Ra2CaTe3 in P-3m1, No. 164 by r2SCAN+rVV10 -> ab-plane hole mass 0.85 m_e, mh* (∥ c) 0.49 m_e